DFT results

At the DFT (PBE) level, cadmium lead sulfide (Cd5PbS6) [Cm] (remark: doubtful) shows a hole mass (harmonic mean over directions) of 1.501 m_e.

According to LDA (VWN), ScGe2SbTe5 [P3m1] has a hole mass (harmonic mean over directions) of 0.136 m_e.

According to DFT (PBE), magnesium zinc tin oxide (MgZnSn2O6) [R3] (+1.5% (0001) biaxial strain, out-of-plane dimension fixed) has a hole mass (harmonic mean over directions) of 2.112 m_e.

At the r2SCAN meta-GGA level, a free-standing 2D crystal of tin cadmium selenide (SnCdSe2) (ε_xx = +3%, other strain components zero, x ∥ shortest lattice vector) shows a hole mass (harmonic mean over directions) of 0.682 m_e, an energy relative to the unstrained cell of 3.923 meV/atom and a uniaxial stress, positive in tension of 0.787 N/m.

According to DFT (PBE), SnSiO4 [Pmmm] (pressurized to 5 GPa) has a hole mass (harmonic mean over directions) of 1.660 m_e.

At the PBE+D3(BJ) level, calcium magnesium cadmium chloride (CaMgCd2Cl8) [P2/m] (sheared by +3.38% between the [010] and [100] axes) (remark: doubtful) shows a hole mass (harmonic mean over directions) of 1.633 m_e.

According to DFT (PBEsol), barium silver oxide (BaAg2O2) [I41/amd] has a hole mass (harmonic mean over directions) of 0.561 m_e.

At the DFT (PBEsol) level, SnSi5C6 [R3] (biaxial ε_∥ = -1.6%, (0001) plane) shows a hole mass (harmonic mean over directions) of 0.631 m_e, an energy relative to the unstrained cell of 10.04 meV/atom and a mean in-plane stress, positive in tension of -9.183 GPa.

At the rev-vdW-DF2 level, Ge2SSe [Pmn21] shows a hole mass (harmonic mean over directions) of 0.319 m_e.

At the LAK level, Pb2AlNbO6 [P4/mmm] shows a hole mass (harmonic mean over directions) of 0.542 m_e.

According to r2SCAN meta-GGA, bismuth lead niobium oxide (BiPb2NbO6) [Pmm2] (remark: doubtful) has a hole mass (harmonic mean over directions) of 1.431 m_e.

According to WC, rock-salt lithium chloride (biaxial ε_∥ = +1%, (001) plane) (remark: doubtful) has a hole mass (harmonic mean over directions) of 1.111 m_e.

At the GLLB-SC level, hafnium tin oxide (HfSnO4) [Cmmm] shows a hole mass (harmonic mean over directions) of 2.116 m_e.

According to DFT (PBE), GeSi3 [P3] has a hole mass (harmonic mean over directions) of 0.211 m_e.

At the DFT (PBE) level, lutetium orthophosphate [P6222] shows a hole mass (harmonic mean over directions) of 4.444 m_e.

At the rev-vdW-DF2 level, a free-standing 2D crystal of BaGeO2 shows a hole mass (harmonic mean over directions) of 2.037 m_e.